Computed values

When Mg2ScSbN4 (space group Pmn21) is calculated with r2SCAN, the calculated smallest direct gap is 2.862 eV. When Sc2PtGa intermetallic (space group P4/mmm) (on the lattice of Sc2CoGa) is calculated with PBEsol (remark: doubtful: differences from other cells or methods may come from unequal k-meshes, smearings or other settings), the bulk modulus B is 147 GPa. When Hf4Ni3Zn intermetallic (space group P4/mmm) is calculated with SevenNet-l3i5 (machine-learned potential), the bulk modulus B is 141 GPa. We ran HSE06 on ScYSe3 (scandium yttrium selenide) (space group P21/m) and found that its calculated smallest direct gap is 1.929 eV, its hole eff. mass (directional harmonic avg.) is 0.536 m0, its Hill-averaged shear modulus GH is 21.39 GPa, its aggregate Young's modulus Y (VRH) is 53.66 GPa, its Poisson's ratio (Voigt–Reuss–Hill average) is 0.255 and its aggregate compressional wave velocity VP is 3.775 km s⁻¹. We ran r2SCAN on FeCoPd4Ni10 intermetallic (space group C2/m) (+1% uniaxial strain along [010], other dimensions held) and found that its near-Fermi-level density of states (DOS, window half-width ≈ 0.4 eV) is 0.994 states/eV per atom, its spin polarization around the Fermi energy is -66.79 %, its maximum spin magnetic moment on a single atom is 3.133 Bohr magnetons, its energy difference ΔE with respect to the unstrained lattice is 1.168 meV/atom and its applied uniaxial stress (σ > 0 for tension) is 2.973 GPa. When Sc3CoGa3Ge2 (scandium cobalt gallium germanide) (space group P-62m) (+0.75% uniaxial strain along [1-100]) is calculated with r2SCAN, the mean lateral strain ε_lat is -0.165 %. We ran rVV10 on HgInTeI (space group P3m1) (-1.6% biaxial strain in the (0001) plane) and found that its hole eff. mass (directional harmonic avg.) is 0.288 m0, its energy difference ΔE with respect to the unstrained lattice is 2.277 meV/atom and its mean in-plane stress (negative in compression) is -0.634 GPa. When Sc2Rb2Sb2S (space group I4/mmm) is calculated with LDA, the calculated band gap is 0.00 eV.